Computed values

CaCu [P21/m] by r²SCAN => frequency of the highest optical mode at q = 0 neglecting LO–TO splitting 200 1/cm, lowest optic-mode frequency ω_opt,min 39 1/cm, ν(Ca) for oscillation in unison with its own images 149.9 1/cm
cristobalite-type boron arsenate by r²SCAN => frequency of the highest optical mode at q = 0 neglecting LO–TO splitting 975 1/cm, Raman shift of the strongest line from 120 to 400 cm⁻¹ 218 1/cm, absolute Raman efficiency of the dominant line in the 120–400 cm⁻¹ window 36.1 10⁻⁹ per cm and steradian, peak area of the strongest Raman mode in the 120–400 cm⁻¹ region normalized to the area of the entire spectrum 7 %, Raman efficiency summed over all non-longitudinal modes between 120 and 400 cm⁻¹ 50.2 10⁻⁹ per cm and steradian
ThTaC2 [Pnma, orthorhombic] by r²SCAN => frequency of the highest optical mode at q = 0 neglecting LO–TO splitting 645 1/cm, lowest optic-mode frequency ω_opt,min 76 1/cm, RMS phonon frequency 358 1/cm
Sc3Ni8Au [R3m, rhombohedral] by r²SCAN => frequency of the highest optical mode at q = 0 neglecting LO–TO splitting 347 1/cm, lowest optic-mode frequency ω_opt,min 86 1/cm, ν(Sc) for oscillation in unison with its own images 208.4 1/cm